Compound & Symmetry & Theory & Wavenumber of the lowest-lying optical phonon at the Brillouin zone centre (negative if imaginary) [cm⁻¹] \\
\hline
orthorhombic Lu1 Si2 Zr1 & No. 38 & DFT-PBEsol & 136.9 \\
tetragonal Hf4 O5 & No. 87 & PET-OMat-S (machine-learned potential) & 76.68 \\